AgIn5 (P4/mmm), (110) surface, 6.9 Å film
functional: r²SCAN
E_surf: 0.42 J/m^2

Nb1 O5 V1 (No. 62), zirconium at the vanadium position (Zr_V), 1 in 4
functional: r2SCAN+D3(BJ)-ATM
net magnetic moment of the simulation cell (spin only): 1 μ_B
largest atomic spin magnetic moment: 0.216 μ_B